We ran GW (G0W0@HSE06) on CsSrTlCl6 in P312 and found that its calculated minimum direct band gap is 5.547 eV.